Relaxed structures from a DFT study of these cases:
- an O vacancy with added H near the interface of amorphous HfO2 on amorphous InGaZnO4
- an O vacancy near the interface of amorphous HfO2 on amorphous InGaZnO4

They can include metastable forms and reference structures, such as a clean host or a free molecule. Learned potentials proposed many of the starting structures, and made any amorphous part.

A periodic cell (Ga20HHf40In20O159Zn20, charge +1), relaxed in HSE06:
260
Lattice="11 0 0 0 11 0 0 0 26.3517" pbc="T T T"
O 7.804 0.982 0.047
O 6.044 8.33 0.106
In 1.739 9.298 0.236
O 4.495 5.52 0.348
O 5.17 10.975 0.467
O 3.395 8.152 0.643
Ga 0.896 4.287 0.718
In 9.38 2.151 0.823
O 10.529 5.585 0.918
Zn 5.279 1.929 0.983
O 0.291 7.948 1.156
O 7.664 9.726 1.517
Zn 6.975 7.41 1.578
O 7.224 5.354 1.705
In 4.775 9.421 1.781
In 9.71 9.531 1.842
O 0.724 10.32 1.837
In 1.905 1.028 1.859
In 3.554 6.252 1.983
Zn 7.245 0.509 2.1
O 1.126 3.063 2.144
O 3.726 1.991 2.223
Ga 9.049 5.496 2.242
O 6.649 2.385 2.338
Ga 0.855 6.616 2.345
O 8.813 7.421 2.265
O 9.23 0.908 2.638
O 9.316 3.643 2.594
O 5.249 7.559 2.688
O 3.141 10.323 2.816
Zn 6.19 4.178 2.945
Zn 3.043 3.42 3.248
O 5.837 10.713 3.388
O 4.454 4.811 3.51
O 1.663 7.896 3.472
O 10.546 5.921 3.567
Zn 4.219 0.727 3.731
Ga 1.484 9.758 3.65
Zn 8.152 2.465 3.785
In 0.11 3.885 3.844
O 10.268 9.385 3.926
H 2.381 7.522 4.047
O 1.191 0.676 4.089
O 7.711 6.005 4.486
In 9.157 7.613 4.477
In 10.145 0.446 4.605
O 1.979 4.102 4.689
In 5.769 7.215 4.651
O 7.28 8.633 4.946
Ga 6.838 10.367 4.872
O 6.766 3.335 4.972
O 3.559 7.002 4.955
O 8.133 0.705 5.228
O 10.198 2.674 5.213
O 3.72 1.711 5.314
O 2.07 9.546 5.499
In 3.597 5.004 5.593
Ga 7.255 4.869 5.852
Zn 5.415 2.194 6.004
In 1.999 0.68 6.123
O 5.627 5.735 6.22
O 5.946 0.127 6.309
Ga 3.014 8.164 6.274
O 9.922 7.534 6.436
O 10.931 10.808 6.493
O 4.768 8.545 6.767
Zn 0.352 8.854 6.788
Ga 10.617 3.097 6.966
Ga 7.71 1.026 7.087
O 0.042 4.814 7.438
O 8.291 4.945 7.375
O 1.801 7.498 7.445
Ga 4.876 10.222 7.508
O 0.989 1.974 7.61
O 3.287 4.603 7.581
Ga 9.727 6.144 7.584
O 6.446 2.31 7.658
Zn 5.584 7.017 7.726
O 3.133 10.778 7.733
O 9.17 2.214 7.769
O 8.431 10.63 8.046
Zn 1.706 5.662 8.133
In 10.358 0.426 8.44
O 7.206 7.329 8.695
O 0.572 9.591 8.838
In 7.769 3.513 8.916
O 5.762 10.488 9.054
Zn 2.002 2.311 9.186
Ga 4.185 4.598 9.278
O 4.512 6.502 9.252
O 10.233 6.707 9.324
In 7.551 9.245 9.275
Ga 2.351 10.052 9.279
Zn 5.471 1.46 9.463
O 3.91 2.744 9.55
O 6.087 4.535 9.995
O 3.624 8.965 10.013
O 2.401 5.447 10.117
Ga 10.884 8.367 10.064
O 2.122 0.522 10.294
O 7.157 2.012 10.268
O 10.065 0.947 10.397
Ga 3.155 7.193 10.544
O 8.979 4.008 10.602
In 6.319 6.651 10.552
O 9.262 9.057 10.593
Ga 9.601 5.73 10.782
O 1.329 2.812 10.956
O 1.381 7.943 11.059
O 6.464 8.819 11.076
Ga 4.905 9.893 11.118
O 5.009 0.721 11.304
In 8.299 0.733 11.373
Zn 0.616 0.638 11.563
In 3.357 1.893 11.585
Ga 1.69 4.462 11.646
O 8.159 6.482 11.611
Zn 6.786 3.417 11.695
O 10.976 5.249 11.9
O 4.535 6.773 11.867
O 3.469 3.961 12.159
In 9.863 3.282 12.466
In 8.578 8.491 12.539
O 0.263 9.969 12.559
O 4.237 9.458 12.794
O 7.926 2.219 12.888
Ga 4.455 5.265 12.886
Ga 1.035 8.347 12.953
O 8.046 10.547 12.997
O 10.756 1.591 13.186
O 6.178 4.575 13.152
O 2.614 1.048 13.32
O 1.993 6.719 13.432
O 10.371 7.516 13.357
Zn 5.529 8.315 13.507
O 1.131 3.944 13.593
Zn 7.748 5.844 13.739
O 7.231 7.681 13.837
O 9.37 4.64 13.991
Zn 10.278 10.747 13.958
Hf 0.205 5.761 14.129
Zn 3.249 10.355 14.144
Hf 1.404 2.148 14.465
Hf 7.41 0.989 14.617
O 4.248 5.538 14.715
O 1.838 8.876 14.731
O 5.645 2.274 15.06
Hf 2.981 7.161 15.252
O 4.71 8.229 15.327
Hf 5.662 4.253 15.387
O 8.951 10.899 15.374
O 0.651 0.325 15.514
O 8.423 2.368 15.721
O 7.331 5.222 15.698
O 6.082 10.844 15.717
O 2.857 2.628 15.843
O 1.634 5.698 15.807
O 0.075 2.79 15.938
O 10.192 6.023 15.921
O 3.334 10.755 16.055
Hf 9.185 4.276 16.193
Hf 4.518 1.272 16.512
Hf 9.983 1.155 16.573
Hf 1.31 9.743 16.707
Hf 5.845 9.044 16.775
O 7.52 8.053 16.934
O 2.408 7.865 17.128
O 10.815 8.261 17.135
O 5.375 4.263 17.32
Hf 0.606 6.411 17.439
Hf 1.76 3.338 17.485
O 10.887 4.338 17.645
O 10.47 10.601 17.819
O 5.103 7.405 17.901
O 5.842 1.451 18.034
O 8.316 4.606 17.965
Hf 6.759 6.104 18.129
Hf 9.05 8.748 18.134
O 9.336 1.973 18.312
O 3.468 2.263 18.253
O 2.253 10.251 18.351
O 2.111 5.135 18.538
O 5.104 9.907 18.523
O 7.964 10.394 18.569
O 1.029 1.976 18.675
Hf 3.546 8.486 18.999
Hf 5.224 3.199 19.127
O 8.139 7.167 19.185
Hf 9.837 3.771 19.299
O 10.601 6.104 19.323
Hf 9.665 0.409 19.646
Hf 6.311 0.235 19.741
Hf 2.549 0.826 19.672
O 5.846 5.276 19.677
O 1.673 7.746 19.681
O 9.993 8.916 19.972
O 6.834 2.472 20.157
O 4.547 1.242 20.367
Hf 1.395 5.744 20.363
O 8.649 4.759 20.549
O 0.508 0.157 20.617
O 4.271 7.58 20.649
O 2.98 9.896 20.613
O 0.433 4.011 20.729
O 9.681 2.195 20.776
O 4.171 3.804 20.757
O 8.109 0.143 20.929
Hf 9.276 6.674 20.892
Hf 0.806 9.098 21.034
O 2.267 1.975 21.385
O 5.986 9.9 21.448
Hf 4.704 5.688 21.551
Hf 7.545 3.504 21.721
O 0.183 6.997 21.747
Hf 0.378 2.221 21.867
O 7.92 7.797 21.853
O 2.57 5.896 21.971
Hf 4.184 9.188 22.228
Hf 4.128 2.292 22.278
O 6.542 5.181 22.259
Hf 7.896 9.745 22.387
O 2.088 8.646 22.604
O 10.072 9.524 22.574
O 4.005 0.193 22.839
O 6.163 2.368 22.854
O 8.995 5.618 22.874
O 5.093 7.351 23.079
O 4.18 4.241 23.154
O 8.679 2.905 23.289
Hf 1.559 6.91 23.43
O 0.601 0.79 23.455
O 0.375 3.357 23.55
Hf 7.307 6.678 23.55
O 8.503 0.078 24.013
O 7.283 8.704 24.123
O 3.263 2.115 24.304
Hf 9.686 4.411 24.373
Hf 10.388 10.384 24.367
O 3.981 9.22 24.5
O 6.108 0.242 24.552
Hf 7.28 1.941 24.556
O 0.134 5.99 24.61
O 2.987 6.265 24.692
Hf 4.124 0.196 24.848
O 5.965 5.802 24.845
O 0.626 8.61 24.896
Hf 1.173 2.026 24.993
Hf 4.003 4.232 25.1
Hf 4.614 7.357 25.233
O 8.575 6.272 25.284
O 5.577 2.969 25.694
O 8.25 3.525 25.666
Hf 7.254 9.962 25.79
O 10.765 0.789 25.915
Hf 10.217 7.263 25.878
O 9.32 9.204 25.906
O 10.75 3.283 26.003
O 2.255 3.686 26.005
O 2.371 0.357 26.11
Zn 6.819 4.759 26.256

A periodic cell (Ga20HHf40In20O159Zn20, net moment 1 μB), relaxed in HSE06:
260
Lattice="11 0 0 0 11 0 0 0 26.3517" pbc="T T T"
O 7.808 0.979 0.035
O 6.048 8.32 0.094
In 1.744 9.287 0.237
O 4.49 5.514 0.338
O 5.167 10.964 0.455
O 3.4 8.14 0.627
Ga 0.893 4.282 0.728
In 9.377 2.154 0.833
O 10.5 5.569 0.891
Zn 5.277 1.922 0.989
O 0.304 7.927 1.143
O 7.656 9.724 1.505
Zn 6.975 7.409 1.581
O 7.223 5.353 1.702
In 4.771 9.409 1.775
In 9.705 9.537 1.842
O 0.719 10.307 1.818
In 1.891 1.024 1.864
In 3.563 6.214 1.998
Zn 7.248 0.505 2.106
O 1.105 3.046 2.137
O 3.722 1.974 2.218
Ga 9.05 5.495 2.236
O 8.819 7.426 2.244
O 6.66 2.378 2.326
Ga 0.873 6.602 2.336
O 9.238 0.882 2.621
O 9.311 3.635 2.589
O 5.248 7.548 2.682
O 3.131 10.304 2.801
Zn 6.202 4.173 2.96
Zn 3.079 3.342 3.346
O 5.835 10.696 3.379
O 4.452 4.794 3.497
O 10.55 5.918 3.546
O 1.675 7.885 3.459
Ga 1.471 9.744 3.649
Zn 4.214 0.694 3.728
Zn 8.158 2.466 3.797
In 0.114 3.881 3.842
O 10.288 9.38 3.919
H 2.39 7.516 4.042
O 1.189 0.67 4.072
O 7.72 6.011 4.472
In 9.169 7.611 4.474
In 10.144 0.445 4.607
O 1.975 4.108 4.703
In 5.774 7.232 4.654
O 7.297 8.643 4.937
Ga 6.836 10.373 4.872
O 6.763 3.35 4.956
O 3.557 7 4.954
O 8.127 0.72 5.215
O 10.193 2.672 5.21
O 3.705 1.733 5.274
O 2.07 9.545 5.494
In 3.611 5.004 5.606
Ga 7.262 4.879 5.845
Zn 5.399 2.219 5.998
In 1.994 0.688 6.118
O 5.636 5.748 6.22
O 5.933 0.141 6.297
Ga 3.014 8.164 6.273
O 9.931 7.541 6.435
O 10.932 10.812 6.492
O 4.772 8.551 6.761
Zn 0.355 8.862 6.796
Ga 10.616 3.107 6.963
Ga 7.706 1.044 7.081
O 0.045 4.822 7.441
O 8.292 4.959 7.374
O 1.808 7.511 7.46
Ga 4.876 10.23 7.503
O 0.984 1.98 7.616
O 3.286 4.609 7.598
Ga 9.729 6.152 7.585
O 6.433 2.32 7.654
Zn 5.59 7.026 7.729
O 3.132 10.79 7.73
O 9.164 2.228 7.768
O 8.427 10.642 8.037
Zn 1.707 5.67 8.133
In 10.353 0.443 8.443
O 7.21 7.339 8.704
O 0.571 9.604 8.848
In 7.763 3.529 8.912
O 5.756 10.491 9.058
Zn 1.999 2.322 9.189
Ga 4.184 4.606 9.288
O 4.515 6.516 9.262
O 10.239 6.713 9.331
In 7.556 9.258 9.279
Ga 2.353 10.063 9.275
Zn 5.468 1.467 9.454
O 3.906 2.748 9.564
O 6.079 4.545 10.016
O 3.621 8.976 10.021
O 2.408 5.454 10.136
Ga 10.888 8.373 10.069
O 2.128 0.528 10.305
O 7.149 2.027 10.266
O 10.052 0.96 10.409
Ga 3.158 7.203 10.55
O 8.976 4.014 10.608
In 6.324 6.659 10.554
O 9.265 9.06 10.607
Ga 9.605 5.734 10.785
O 1.324 2.814 10.968
O 1.383 7.946 11.072
O 6.467 8.826 11.091
Ga 4.907 9.903 11.115
O 5.026 0.729 11.315
In 8.268 0.718 11.36
Zn 0.608 0.645 11.558
In 3.364 1.891 11.586
O 8.163 6.481 11.626
Zn 6.776 3.417 11.696
Ga 1.693 4.464 11.652
O 10.977 5.251 11.911
O 4.541 6.783 11.887
O 3.47 3.958 12.175
In 9.851 3.273 12.453
In 8.573 8.489 12.544
O 0.279 9.982 12.571
O 4.234 9.465 12.793
O 7.915 2.21 12.89
Ga 4.458 5.265 12.889
Ga 1.035 8.353 12.957
O 8.068 10.55 13.017
O 10.758 1.599 13.202
O 6.179 4.571 13.167
O 2.628 1.057 13.333
O 1.993 6.724 13.444
O 10.373 7.522 13.371
Zn 5.519 8.297 13.485
O 1.143 3.952 13.605
Zn 7.752 5.844 13.733
O 7.225 7.68 13.846
Zn 10.258 10.754 13.947
O 9.372 4.634 13.995
Hf 0.205 5.761 14.129
Zn 3.251 10.357 14.144
Hf 1.406 2.152 14.461
Hf 7.414 0.99 14.62
O 4.248 5.536 14.722
O 1.84 8.877 14.742
O 5.649 2.274 15.066
Hf 2.981 7.159 15.255
O 4.708 8.227 15.32
Hf 5.666 4.254 15.385
O 8.952 10.9 15.389
O 0.654 0.328 15.521
O 8.43 2.37 15.722
O 7.332 5.227 15.705
O 6.083 10.845 15.719
O 2.861 2.628 15.849
O 1.635 5.695 15.815
O 0.083 2.793 15.946
O 10.193 6.025 15.924
O 3.339 10.753 16.059
Hf 9.187 4.278 16.192
Hf 4.518 1.273 16.513
Hf 9.991 1.157 16.576
Hf 1.311 9.745 16.704
Hf 5.843 9.043 16.765
O 7.52 8.056 16.932
O 2.409 7.865 17.133
O 10.815 8.263 17.135
O 5.378 4.263 17.322
Hf 0.606 6.413 17.441
Hf 1.761 3.341 17.483
O 10.888 4.34 17.65
O 10.472 10.601 17.822
O 5.103 7.402 17.897
O 5.843 1.451 18.035
O 8.317 4.603 17.966
Hf 6.758 6.102 18.124
Hf 9.049 8.749 18.132
O 9.336 1.969 18.315
O 3.469 2.264 18.257
O 2.255 10.253 18.351
O 2.111 5.136 18.542
O 5.106 9.905 18.52
O 7.963 10.394 18.57
O 1.03 1.978 18.674
Hf 3.546 8.487 18.997
Hf 5.227 3.2 19.128
O 8.14 7.165 19.182
Hf 9.837 3.765 19.298
O 10.6 6.108 19.323
Hf 9.666 0.404 19.648
Hf 6.311 0.234 19.74
Hf 2.549 0.826 19.672
O 5.845 5.277 19.674
O 1.671 7.748 19.681
O 9.991 8.927 19.968
O 6.836 2.473 20.159
O 4.548 1.24 20.367
Hf 1.393 5.746 20.364
O 8.646 4.754 20.542
O 0.512 0.157 20.615
O 4.269 7.577 20.645
O 2.983 9.896 20.611
O 0.431 4.013 20.728
O 9.683 2.192 20.778
O 4.171 3.802 20.756
O 8.107 0.143 20.928
Hf 9.274 6.664 20.893
Hf 0.804 9.099 21.034
O 2.268 1.977 21.383
O 5.987 9.896 21.444
Hf 4.702 5.688 21.552
Hf 7.548 3.503 21.726
O 0.179 6.997 21.745
O 7.922 7.792 21.85
Hf 0.38 2.221 21.87
O 2.568 5.898 21.97
Hf 4.184 9.186 22.229
Hf 4.13 2.29 22.279
O 6.54 5.178 22.255
Hf 7.9 9.742 22.385
O 2.088 8.646 22.599
O 10.075 9.524 22.566
O 4.005 0.191 22.836
O 6.163 2.368 22.851
O 8.99 5.605 22.866
O 5.093 7.346 23.072
O 4.177 4.239 23.151
O 8.68 2.899 23.292
O 0.601 0.788 23.449
Hf 1.554 6.914 23.434
O 0.375 3.356 23.547
Hf 7.305 6.675 23.549
O 8.504 0.071 24.004
O 7.282 8.702 24.114
O 3.264 2.113 24.299
Hf 9.683 4.41 24.381
Hf 10.388 10.381 24.368
O 6.107 0.241 24.544
O 3.985 9.215 24.489
Hf 7.278 1.939 24.56
O 0.126 5.991 24.602
O 2.982 6.261 24.684
Hf 4.121 0.192 24.849
O 5.962 5.796 24.839
O 0.625 8.604 24.89
Hf 1.17 2.021 24.996
Hf 3.997 4.224 25.099
Hf 4.61 7.35 25.237
O 8.569 6.271 25.269
O 5.572 2.96 25.69
O 8.243 3.527 25.665
Hf 7.25 9.96 25.786
O 10.761 0.782 25.902
Hf 10.211 7.259 25.881
O 9.318 9.2 25.899
O 10.748 3.275 25.997
O 2.247 3.683 25.998
O 2.366 0.353 26.098
Zn 6.808 4.756 26.261

A periodic cell (Ga20Hf40In20O160Zn20), relaxed in r2SCAN:
260
Lattice="11 0 0 0 11 0 0 0 26.3517" pbc="T T T"
In 1.833 9.159 0.022
Zn 6.983 5.147 0.061
O 6.138 8.355 0.232
O 5.219 10.887 0.36
Ga 0.887 4.194 0.614
O 3.617 8.229 0.668
O 3.855 5.093 0.827
O 0.092 5.761 0.899
Zn 5.506 1.757 0.957
In 8.9 2.516 1.004
O 0.047 8.333 0.956
O 7.983 9.737 1.476
In 10.067 10.18 1.471
O 8.962 7.018 1.607
Zn 7.228 7.808 1.742
O 6.947 5.279 1.948
In 4.806 9.562 1.888
O 1.163 10.283 1.903
Zn 3.417 3.72 2.111
Zn 7.483 0.447 2.229
In 2.09 1.073 2.196
O 3.998 1.893 2.231
O 6.967 2.384 2.171
O 1.421 3.304 2.202
Ga 0.265 7.023 2.27
In 3.739 6.572 2.36
O 9.443 0.981 2.591
O 9.367 3.828 2.683
Ga 8.644 5.556 2.733
O 5.497 7.745 2.834
O 1.917 7.586 2.864
Zn 6.098 3.927 3.076
O 3.37 10.312 3.218
O 6.022 10.815 3.313
O 4.35 4.64 3.544
Ga 1.706 9.37 3.554
O 10.451 6.148 3.688
In 0.236 4.033 3.834
O 10.48 9.331 3.767
Zn 4.412 0.853 3.982
Zn 8.462 2.543 4.074
O 1.324 0.915 4.171
O 7.913 6.095 4.46
In 10.343 0.374 4.605
In 9.345 7.801 4.748
In 5.793 7.277 4.839
O 6.894 3.38 4.923
O 3.637 6.676 4.881
Ga 6.903 10.409 4.885
O 7.412 8.69 5.031
O 10.172 2.718 5.137
O 8.252 0.679 5.257
O 3.787 2.151 5.389
O 1.974 9.228 5.394
O 1.429 4.111 5.496
In 3.501 4.526 5.525
O 5.585 0.147 5.933
Ga 7.407 4.913 5.851
In 2.126 0.795 6.113
Zn 5.558 2.241 6.089
Ga 3.005 7.866 6.109
O 5.798 5.697 6.25
O 0.11 10.856 6.519
O 4.801 8.413 6.597
O 10.05 7.653 6.671
Ga 0.045 3.313 6.766
Zn 0.553 8.909 6.918
Ga 8.124 1.158 7.094
Ga 4.892 10.131 7.306
O 8.423 5.009 7.377
O 1.18 2.036 7.636
O 6.691 2.238 7.609
O 3.427 4.552 7.63
O 1.978 7.49 7.565
O 3.161 10.686 7.619
O 9.464 2.345 7.722
Ga 9.833 6.202 7.747
Zn 5.659 6.969 7.728
O 0.103 4.849 7.814
O 8.67 10.724 8.098
Zn 1.859 5.634 8.164
In 10.605 0.602 8.498
O 7.315 7.352 8.659
O 5.893 10.46 8.768
In 7.991 3.523 8.893
O 0.671 9.654 8.903
Zn 2.223 2.361 9.18
In 7.656 9.291 9.194
Ga 2.488 10.024 9.242
Ga 4.379 4.552 9.268
O 4.637 6.479 9.278
Zn 5.674 1.357 9.365
O 4.136 2.677 9.548
O 10.27 6.855 9.47
O 6.25 4.524 9.983
O 3.764 8.936 9.978
O 7.325 1.975 10.221
O 2.53 5.432 10.178
Ga 10.957 8.491 10.173
O 2.317 0.496 10.284
O 10.212 1.101 10.487
In 6.45 6.664 10.525
Ga 3.245 7.181 10.529
O 9.046 4.057 10.647
O 9.315 9.233 10.669
Ga 9.731 5.76 10.851
O 1.513 2.754 10.969
O 6.571 8.848 11.044
O 1.492 7.972 11.102
O 5.231 0.627 11.236
Ga 4.972 9.825 11.165
In 8.4 0.605 11.336
Zn 0.798 0.67 11.554
In 3.581 1.82 11.57
Zn 6.919 3.374 11.649
O 8.258 6.507 11.648
Ga 1.84 4.411 11.658
O 0.101 5.191 11.924
O 4.651 6.793 11.891
O 3.651 3.895 12.127
In 9.942 3.197 12.397
In 8.624 8.498 12.586
O 0.419 10.011 12.578
Ga 4.579 5.24 12.839
O 4.248 9.407 12.803
O 8.043 2.167 12.868
Ga 1.132 8.359 12.98
O 6.285 4.53 13.129
O 8.232 10.549 13.099
O 10.947 1.609 13.224
O 10.461 7.499 13.329
O 2.845 1.019 13.361
O 2.05 6.727 13.507
Zn 5.521 8.182 13.462
O 1.368 3.978 13.579
Zn 7.817 5.813 13.645
O 7.248 7.641 13.839
O 9.446 4.606 13.952
Zn 10.416 10.791 13.968
Hf 0.271 5.705 14.105
Zn 3.33 10.298 14.217
Hf 1.59 2.174 14.416
Hf 7.622 1 14.656
O 4.277 5.514 14.669
O 1.871 8.879 14.808
O 5.823 2.289 15.052
Hf 5.692 4.255 15.348
Hf 2.989 7.084 15.306
O 4.68 8.184 15.269
O 9.205 10.995 15.452
O 0.851 0.348 15.601
O 7.333 5.269 15.63
O 6.314 10.883 15.742
O 8.623 2.422 15.761
O 3.045 2.68 15.816
O 0.309 2.868 15.868
O 1.676 5.566 15.902
O 10.236 6.052 15.873
O 3.743 10.652 16.104
Hf 9.14 4.37 16.168
Hf 4.625 1.355 16.479
Hf 10.221 1.297 16.687
Hf 5.653 9.188 16.704
Hf 1.145 9.658 16.72
O 7.353 8.195 16.87
O 10.68 8.244 17.123
O 2.281 7.817 17.15
O 5.382 4.292 17.302
Hf 1.78 3.416 17.388
Hf 0.549 6.401 17.464
O 10.789 4.296 17.643
O 4.922 7.422 17.845
O 8.22 4.699 17.936
O 10.367 10.597 17.877
Hf 8.89 8.84 18.03
O 5.806 1.481 18.073
Hf 6.55 6.15 18.101
O 0.979 1.851 18.334
O 3.411 2.343 18.279
O 2.197 10.231 18.27
O 9.278 2.01 18.362
O 2.008 5.152 18.598
O 5.014 9.886 18.593
O 7.849 10.465 18.612
Hf 3.4 8.474 18.969
O 7.922 7.278 19.124
Hf 5.155 3.261 19.165
Hf 9.659 3.863 19.302
O 10.467 6.072 19.281
Hf 2.426 0.854 19.569
Hf 9.449 0.466 19.673
O 5.662 5.352 19.661
O 1.499 7.743 19.664
Hf 6.148 0.207 19.757
O 9.834 8.778 19.909
O 6.769 2.604 20.179
O 4.447 1.262 20.352
Hf 1.234 5.741 20.419
O 0.323 0.19 20.547
O 8.486 4.899 20.538
O 4.069 7.575 20.634
O 2.8 9.926 20.585
O 0.309 3.972 20.704
Hf 9.137 6.843 20.719
O 9.481 2.264 20.842
O 4.01 3.821 20.764
O 7.913 0.112 21.003
Hf 0.627 9.114 21.014
O 2.112 1.954 21.3
O 5.809 9.802 21.42
Hf 4.48 5.702 21.567
Hf 7.54 3.529 21.805
O 10.981 6.959 21.757
Hf 0.236 2.189 21.888
O 2.382 5.884 22.043
O 7.86 7.704 22.049
Hf 3.979 2.307 22.246
Hf 3.953 9.186 22.19
O 6.29 5.119 22.268
O 9.938 9.506 22.39
Hf 7.611 9.706 22.427
O 1.904 8.613 22.567
O 3.916 0.18 22.763
O 6.033 2.406 22.82
O 8.615 5.194 22.966
O 4.893 7.251 23.041
O 4.005 4.242 23.231
O 0.45 0.712 23.44
O 8.602 2.651 23.357
Hf 7.084 6.495 23.533
Hf 1.331 6.918 23.537
O 0.244 3.246 23.606
O 8.337 10.887 23.973
O 3.05 2.021 24.16
O 6.673 8.576 24.17
Hf 10.258 10.201 24.245
O 6.035 0.164 24.405
Hf 9.579 4.228 24.39
Hf 7.108 1.893 24.532
O 10.776 5.911 24.489
O 3.756 9.281 24.455
O 3.104 6.345 24.737
O 0.393 8.534 24.747
Hf 4.057 0.303 24.782
Hf 1.063 1.777 25.068
O 5.655 5.751 25.099
Hf 3.978 4.188 25.184
Hf 4.792 7.7 25.183
O 8.294 6.227 25.284
O 1.98 6.827 25.542
O 9.036 8.99 25.543
O 5.336 2.681 25.581
O 8.008 3.583 25.682
O 2.129 3.528 25.837
Hf 7.205 9.965 25.752
Hf 9.96 7.2 25.916
O 2.361 0.306 26.024
O 10.735 0.325 25.965
O 10.6 3.071 26.16
O 7.771 0.964 26.324
